Task: estimate the HSE06 + SOC result for Si0.625Ge0.375/Si0.1875Ge0.8125 on Si0.625Ge0.375(001).
Answer: electron barrier from the first layer into the second 0.220 eV, hole barrier from the first layer into the second -0.457 eV, theoretical first layer's gap 0.990 eV and theoretical second layer's gap 0.753 eV

Q: What does r2SCAN with HSE06 band edges give for an Yb/BeTe(001) stack (remark: this method failed a lab check: a barrier's change between two contacts on one III–V crystal; this method failed a lab check: a barrier's change between two nitrides or other such compounds on Si or Ge)?
A: The electron barrier is 0.669 eV and the hole barrier is 1.74 eV.

Q: What does r2SCAN+rVV10 give for P63/mmc MoS2(0001) on F-43m InP(110), fit 3?
A: The work of separation is 0.253 J/m², the shortest distance across is 3.14 Å and the interface dipole is 0.0833 eV.

Q: What does r2SCAN+rVV10 give for a TiN(100)/ScPt<sub>3</sub>(100) stack?
A: The work of separation is 2.39 J/m², the shortest distance across is 2.34 Å and the contact potential is -2.47 eV.